{"compound": "In-Ga-Zn oxide (amorphous, 3:2:1 metal atomic ratio)", "system": "In atom (bonded to 5 O; to 6 O without the defect; 2.73 Å from the defect) at an O vacancy holding one H (charge +1; as H on metal; the missing O was bonded to 2 In, 1 Ga and 1 Zn; nearest metals Ga at 1.9 Å, Zn at 2.1 Å, In at 2.3 Å, In at 2.7 Å and In at 3.2 Å)", "method": "HSE06 on r2SCAN geometries", "remark": "such values missed their lab check, which had only other elements; a learned potential made the glass", "¹¹⁵In quadrupolar coupling constant C_Q [MHz]": 202}
{"compound": "In-Ga-O in the amorphous phase (In:Ga at. ratio 2:1)", "system": "In atom (bonded to 6 O at 2.08 to 2.52 Å), no defects, quench #4", "method": "LAK on r2SCAN geometries", "remark": "such values missed their lab check, which had only other elements; a learned potential made the glass", "¹¹⁵In quadrupolar coupling constant C_Q [MHz]": 302}
{"compound": "amorphous In2O3 (a-In2O3)", "system": "In atom (neighbours O at 2.12, 2.12, 2.14, 2.20, 2.25 and 2.38 Å; nearest metal In at 3.32 Å; 2.42 Å from the defect) at interstitial H (charge +1; as a hydroxyl; nearest metals In at 2.4 Å, In at 2.6 Å, In at 2.7 Å, In at 2.9 Å and In at 3.0 Å)", "method": "r2SCAN", "remark": "such values missed their lab check, which had only other elements; a learned potential made the glass", "¹¹⁵In quadrupolar coupling constant C_Q [MHz]": 173, "η (EFG)": 0.54}
{"compound": "amorphous In-Zn oxide (In:Zn = 2:1)", "system": "In atom (bonded to 6 O at 2.12 to 2.28 Å), defect-free, quenched sample 7", "method": "r2SCAN with semicore states", "remark": "such values missed their lab check, which had only other elements; a learned potential made the glass", "¹¹⁵In quadrupolar coupling constant C_Q [MHz]": -180}
{"compound": "In-Zn-O in the amorphous phase (In:Zn at. ratio 5:1)", "system": "In atom (bonded to 6 O at 2.10 to 2.42 Å), no defects, quench #5", "method": "LAK on r2SCAN geometries", "remark": "such values missed their lab check, which had only other elements; a learned potential made the glass; the sign means little, as η is near 1", "¹¹⁵In quadrupolar coupling constant C_Q [MHz]": 173}
{"compound": "In-Ga-Zn oxide (amorphous, 10:1:1 metal atomic ratio)", "system": "In atom (bonded to 5 O; to 6 O without the defect; 3.87 Å from the defect) at interstitial H (charge -1; as H on metal; nearest metals In at 1.7 Å, Zn at 2.2 Å, Ga at 3.0 Å, In at 3.1 Å and In at 3.5 Å)", "method": "LAK on r2SCAN geometries", "remark": "such values missed their lab check, which had only other elements; a learned potential made the glass; usually not the lowest form at this charge; includes a lasting rearrangement of the glass; the sign means little, as η is near 1", "¹¹⁵In quadrupolar coupling constant C_Q [MHz]": -331}
{"compound": "In-Ga-O in the amorphous phase (In:Ga at. ratio 3:1)", "system": "In atom (bonded to 5 O; 3.42 Å from the defect) at an O vacancy holding one H (charge -1; as H on metal; the missing O was bonded to 4 In; nearest metals In at 2.0 Å, In at 2.3 Å, In at 2.3 Å, In at 2.3 Å and In at 3.6 Å)", "method": "HSE06 on r2SCAN geometries", "remark": "such values missed their lab check, which had only other elements; a learned potential made the glass; it may ionize in a larger cell; metals trap two of the electrons, and in HSE06 such forms are almost never as stable as charge +1", "¹¹⁵In quadrupolar coupling constant C_Q [MHz]": 315}